{"formula": "orthorhombic Ba2SiO4 (001) surface", "sg": "Pnma", "xc": "r2SCAN+rVV10", "electron affinity at the semilocal level [eV]": -1.08, "IE (semilocal DFT) [eV]": 4.33}
{"formula": "defect chalcopyrite ZnGa2Te4 (102) surface", "sg": "I-4", "xc": "r2SCAN+rVV10", "electron affinity at the semilocal level [eV]": 4.12, "IE (semilocal DFT) [eV]": 5.36}